DFT results

When a surface Ru atom (bonded to 9 Ru, and to Hf of the adsorbate; 0.1 Å below the adsorbate-free surface's top heavy atom) beside intact adsorbed Hf(OiPr)4 on clean (0001) surface of ruthenium (at a coverage of 0.63/nm²) is calculated with r2SCAN+rVV10, the shortest Ru-Ru bond distance is 2.53 Å, the max. Ru-Ru bond distance is 2.88 Å and the surface–adsorbate Ru–Hf bond length is 2.57 Å.